Simulation summary

crystal	symmetry	case	functional	remark	result
trigonal Ni-Ag-In compound Ni5AgIn9	P31m, no. 157	-	PBEsol	-	average DOS within approximately ±0.4 eV of the Fermi level 0.304 states/eV per atom; G_VRH 49.51 GPa; Hill-averaged Young's modulus 128.3 GPa; elastic constant C11 162.3 GPa; elastic constant C12 84.92 GPa; elastic constant C13 59.71 GPa
trigonal V2Zr3S3Se7	P3m1, no. 156	-	r2SCAN+D3(BJ)	-	average DOS within approximately ±0.4 eV of the Fermi level 0.389 states/eV per atom; spin polarisation in the vicinity of the Fermi level 73.34 %; maximum local spin moment 1.490 Bohr magnetons
trigonal Ga3NSb2	P3m1, no. 156	-	r2SCAN	-	average DOS within approximately ±0.4 eV of the Fermi level 0.184 states/eV per atom
orthorhombic Ti-Bi compound TiBi4	Ibam, no. 72	-	LDA	-	average DOS within approximately ±0.4 eV of the Fermi level 0.691 states/eV per atom
orthorhombic Sr4Ru2CoNiSi4	Fmm2, no. 42	-	PBEsol	-	average DOS within approximately ±0.4 eV of the Fermi level 0.577 states/eV per atom
monoclinic Ca-Pd-Ga compound CaPdGa	P2_1/c, no. 14	-	MS0	-	average DOS within approximately ±0.4 eV of the Fermi level 0.379 states/eV per atom
tetragonal Ti-Co-Cu-Al compound Ti4CoCu8Al3	P4/mmm, no. 123	at 16 GPa	LDA	-	average DOS within approximately ±0.4 eV of the Fermi level 0.839 states/eV per atom; spin polarisation in the vicinity of the Fermi level -8.31 %; maximum local spin moment 0.654 Bohr magnetons
rhombohedral Ge7Si6C	R3m, no. 160	at 12 GPa	r2SCAN	-	average DOS within approximately ±0.4 eV of the Fermi level 0.069 states/eV per atom
orthorhombic hafnium ruthenium germanide (Hf3Ru4Ge4)	Immm, no. 71	-	r2SCAN	-	average DOS within approximately ±0.4 eV of the Fermi level 0.599 states/eV per atom
LaNi3PtAl6	Amm2	on the lattice of LaNi3PtGa6	PBEsol	-	average DOS within approximately ±0.4 eV of the Fermi level 0.436 states/eV per atom
orthorhombic V-Au compound VAu2	Cmcm, no. 63	-1.5% biaxial strain in the (001) plane, other dimensions held	HSE06	doubtful: the cells may differ in a second way, such as a distortion that only some of them made, so their differences needn't come from the stated change	average DOS within approximately ±0.4 eV of the Fermi level 0.302 states/eV per atom
orthorhombic Ti-Nb-Mo compound TiNbMo14	Cmmm, no. 65	+1.5% uniaxial strain along [001]	r2SCAN	-	average DOS within approximately ±0.4 eV of the Fermi level 0.555 states/eV per atom; σ_uniaxial (tensile > 0) 4.026 GPa
orthorhombic scandium titanium nitride (Sc2TiN3)	Cmmm, no. 65	-	AM05	-	average DOS within approximately ±0.4 eV of the Fermi level 0.220 states/eV per atom
orthorhombic niobium tungsten vanadium sulfide (Nb2WVS8)	Cmmm, no. 65	-	r2SCAN	-	average DOS within approximately ±0.4 eV of the Fermi level 0.552 states/eV per atom; spin polarisation in the vicinity of the Fermi level 6.53 %; maximum local spin moment 1.738 Bohr magnetons
cubic indium tin bismuth antimonide (In4Sn4Bi3Sb)	P-43m, no. 215	at 1 GPa	PBEsol	doubtful	average DOS within approximately ±0.4 eV of the Fermi level 0.316 states/eV per atom
tetragonal Ni-Au-Sn compound Ni9AuSn2	P4/mmm, no. 123	-	PBEsol	-	average DOS within approximately ±0.4 eV of the Fermi level 1.233 states/eV per atom; spin polarisation in the vicinity of the Fermi level -20.68 %; maximum local spin moment 0.326 Bohr magnetons
orthorhombic Mn-Fe-Pd-Ni compound MnFe2Pd2Ni7	Pmm2, no. 25	+3% biaxial strain in the (001) plane	vdW-DF	-	average DOS within approximately ±0.4 eV of the Fermi level 0.833 states/eV per atom; spin polarisation in the vicinity of the Fermi level -47.91 %; maximum local spin moment 3.503 Bohr magnetons
NbW3S4Se4	Imm2	+3% uniaxial strain along [001]	vdW-DF-C09	-	average DOS within approximately ±0.4 eV of the Fermi level 0.310 states/eV per atom
orthorhombic V-Mn-Co compound V6MnCo	Cmmm, no. 65	at 7.5 GPa	HSE06	-	average DOS within approximately ±0.4 eV of the Fermi level 0.609 states/eV per atom
orthorhombic Nb-Cu-Al compound NbCu3Al8	C222, no. 21	at 12 GPa	PBEsol	-	average DOS within approximately ±0.4 eV of the Fermi level 0.328 states/eV per atom
tetragonal Rb2CrCl2Br2	I4/mmm, no. 139	spins alternating (001) planes	r2SCAN	-	average DOS within approximately ±0.4 eV of the Fermi level 0.136 states/eV per atom; maximum local spin moment 3.588 Bohr magnetons
Sc7Fe2Te2	Imm2	-	PBEsol	-	average DOS within approximately ±0.4 eV of the Fermi level 0.934 states/eV per atom; spin polarisation in the vicinity of the Fermi level -1.74 %; maximum local spin moment 0.183 Bohr magnetons
HfCo2Sn	P4/mmm	-	r2SCAN	-	average DOS within approximately ±0.4 eV of the Fermi level 0.249 states/eV per atom; spin polarisation in the vicinity of the Fermi level 50.21 %; maximum local spin moment 1.237 Bohr magnetons
orthorhombic IrRuRh4Ni2Al8	Imm2, no. 44	-	SCAN	-	average DOS within approximately ±0.4 eV of the Fermi level 0.359 states/eV per atom
tetragonal V-Au-Cu compound VAu6Cu	P4/mmm, no. 123	-	r2SCAN	-	average DOS within approximately ±0.4 eV of the Fermi level 0.648 states/eV per atom; maximum local spin moment 2.631 Bohr magnetons
cubic CdIn3Ir4Rh4Al4	P-43m, no. 215	-	HSE06	-	average DOS within approximately ±0.4 eV of the Fermi level 0.197 states/eV per atom
orthorhombic Ru-Al compound Ru5Al6	Immm, no. 71	-	PBEsol	-	average DOS within approximately ±0.4 eV of the Fermi level 0.736 states/eV per atom; G_VRH 92.14 GPa; Hill-averaged Young's modulus 236.9 GPa; Hill-averaged Poisson ratio 0.285; longitudinal wave velocity of the polycrystalline aggregate 6.560 km/s; polycrystalline transverse sound velocity 3.594 km/s
triclinic ordered Hf0.5Ti0.5ZrO	P1, no. 1	at 1.5 GPa	WC	-	average DOS within approximately ±0.4 eV of the Fermi level 0.388 states/eV per atom
orthorhombic Ag-Cu-Pt compound Ag3Cu3Pt	Cmcm, no. 63	-	optPBE-vdW	-	average DOS within approximately ±0.4 eV of the Fermi level 0.307 states/eV per atom
HfWN2	P-6	+0.8% biaxial strain in the (10-10) plane	LAK	-	average DOS within approximately ±0.4 eV of the Fermi level 0.155 states/eV per atom
tetragonal Ir-Co-Ru compound Ir12Co2Ru	I4/m, no. 87	-	r2SCAN	-	average DOS within approximately ±0.4 eV of the Fermi level 0.918 states/eV per atom; spin polarisation in the vicinity of the Fermi level -4.80 %; maximum local spin moment 1.954 Bohr magnetons
trigonal ordered Hf0.5Zr0.5Sb0.5As0.5	P-3m1, no. 164	-	HSE06	-	average DOS within approximately ±0.4 eV of the Fermi level 0.230 states/eV per atom